At the evGW0@r2SCAN level, CdAlSbTe (space group R3m) (using the ZnAlSbTe cell parameters) shows a calculated smallest direct gap of 2.641 eV.